Simulation summary

| Compound | Space group | System | Method | Electronic DOS in a window of about ±0.4 eV centered on the Fermi energy [states/eV per atom] |
|---|---|---|---|---|
| HfCoGe | P-62c | Ir substituting for Co (next to 6 Ge and 3 Hf), 1 in 12 | r2SCAN meta-GGA | 0.417 |